Simulation summary

According to DFT-r2SCAN, Si on Ge's site next to interstitial O in diamond-cubic Ge (Fd-3m) (at the measured lattice, charge 0) (remark: such values missed their lab check; one k-point can split like atoms by about 0.3 eV) has an initial-state Ge 2p BE shift vs. pristine bulk (one atom at 2.5 Å from the defect center, lower-valued of 2 distinct environments there) of -0.30 eV, an initial-state chemical shift of the germanium 2p binding energy, referenced to the perfect lattice, for the atom with the higher value of 2 distinct kinds lying 2.5 Å from the centre of the defect of -0.06 eV, an initial-state Ge 2p core-level binding-energy shift relative to the perfect crystal, averaged over 2 atoms 2.8 Å from the defect center of -0.21 eV, an initial-state Ge 2p core-level shift ΔEB with respect to the perfect crystal for the atom at 3.7 Å from the defect centre of 0.05 eV, a germanium 2p initial-state chemical shift in binding energy, referenced to the perfect lattice and averaged over the 2 atoms in the lower-valued of 2 distinct sets lying 3.8 Å from the centre of the defect of -0.14 eV and an initial-state chemical shift of the germanium 2p binding energy, referenced to the perfect lattice, for the atom with the higher value of 2 distinct kinds lying 3.8 Å from the centre of the defect of 0.04 eV.